At the r2SCAN+rVV10 level, the reaction C4H9S* + H2 → BuSH + H* at a full inhibitor layer of butanethiol (bound by BuSH → C4H9S* + ½ H2; 5.4 per nm²) on Pt (111), bare (1.67 nm² supercell) (remark: this method missed its lab check on layers' densities and losses; a lower path may exist; the reference surface relaxed to a lower form) shows an activation barrier (from the adsorbed state) of 0.72 eV, a transition-state energy (relative to the separated reactants) of 0.70 eV and a largest barrier from a minimum on the path itself of 0.79 eV.